Simulation summary

Within r²SCAN, KNaLaNbO5 in P4/nmm is found to have a formation energy of -2.93 eV/atom. Experiment gives CaI2 (P-3m1) a formation enthalpy of -533.5 kJ/mol (single crystal, 298 K). Within r2SCAN+rVV10, CaI2 in No. 164 is found to have a formation energy of -1.85 eV/atom. Within r2SCAN+rVV10, I4Na3Tl in No. 65 is found to have a formation energy of -1.26 eV/atom. Within r²SCAN, N12P6SZn4 in No. 217 is found to have a formation energy of -0.69 eV/atom. Within HSE06+D3, Nb2O12Se2W in No. 148 (non-spin-polarized) is found to have a formation energy of -1.77 eV/atom. Ge2InLaNdPt2Sn in No. 71 was studied in r²SCAN, where its formation energy equals -0.96 eV/atom. Within GGA-PBE, CeIrRh2 in No. 123 is found to have a formation energy of -0.58 eV/atom. Within r2SCAN+rVV10, Ba2InTe5Y in No. 36 is found to have a formation energy of -1.57 eV/atom. Within r²SCAN, GeRhZn in No. 62 is found to have a formation energy of -0.39 eV/atom. TbScP2 in R-3m was studied in r²SCAN, where its formation energy equals -1.76 eV/atom. In experiments on La3S4 (I-43d), the formation enthalpy is -401 kcal/mol (298 K). Th3P4-type La3S4 was studied in r²SCAN, where its formation energy equals -2.47 eV/atom. BaRh2 in No. 141 was studied in GGA-PBEsol, where its formation energy equals 0.08 eV/atom. Within r²SCAN, BeCMg in No. 129 is found to have a formation energy of 0.04 eV/atom. CdGa2S2Se2 in No. 4 was studied in HSE06+D3, where its formation energy equals -0.77 eV/atom. Li6N4W in No. 137 was studied in r2SCAN+rVV10, where its formation energy equals -0.93 eV/atom. BaF6Ti in No. 166 was studied in LDA, where its formation energy equals -3.91 eV/atom.